Computed values

| Compound | Symmetry | Method | Remark | ΔH_f [eV per atom] |
|---|---|---|---|---|
| TiNiB4 | Cmmm | TM | doubtful: it includes the strain energy of another functional's geometry | -0.5 |